First-principles data

reaction MoO2(acac)2* → MoO2(acac)* + acac* on Mo(110) precovered with 3.4 C2H5 per nm², 1.75 nm² cell, acac: acetylacetonate by r2SCAN+rVV10//rev-vdW-DF2 (remark: the same calculation in rev-vdW-DF2 missed its lab check on clean surfaces' barriers; the barrier may be far too high, as the path may not begin at the reactant's lowest pose; the barrier may be far too high, as the top wasn't joined to the reactant; no saddle, as the path falls straight to the products) => E<sub>a</sub> along the proposed path (from the adsorbed reactant) 0.69 eV, apparent barrier along the proposed path, referenced to the gas-phase reactant -5.04 eV